First-principles data

HSE06 predicts that a substitutional boron dopant neighboring iron at an interstitial site in c-Si (charge +1, spin 2, about Cs symmetry, nucleus: Si with 4 Si at 2.37 to 2.45 Å and 1 Fe at 2.49 Å, 2.49 Å from the atom with the most spin) (remark: the isotropic part lacks core polarization) has an isotropic ²⁹Si hyperfine coupling a of -5.11 MHz and an axial ²⁹Si hyperfine coupling b (A∥ = a + 2b) of -1.07 MHz.
r2SCAN on HSE06 geometries predicts that Mg on Si's site next to a vacancy of Si in 4H-SiC in P63mc (4H polytype, charge +1, spin 3/2, on the quasi-cubic site of Si and the quasi-cubic site of Si, about C1 symmetry, nucleus: Si with 4 C at 1.83 to 1.90 Å, 1.83 Å from the atom with the most spin) (remark: a state with opposed spins is lower; the ground state is unsure; the isotropic part lacks core polarization) has an isotropic ²⁹Si hyperfine coupling a of 11.2 MHz and an axial ²⁹Si hyperfine coupling b (A∥ = a + 2b) of 0.20 MHz.